Calculated properties

Within PBEsol, Ba1 F6 Te1 (#12) is found to have an average Ba-site bond length (6 nearest neighbors) of 2.568 Å.
Within r2SCAN, BaAuO2 (C2/m) is found to have an average Ba-site bond length (6 nearest neighbors) of 2.730 Å.
Ba2 O5 W1 (#15) was studied in PBEsol, where its average Ba-site bond length (6 nearest neighbors) equals 2.631 Å.
Ba2 I6 Sn1 (#12) was studied in r2SCAN+rVV10, where its average Ba-site bond length (6 nearest neighbors) equals 3.466 Å.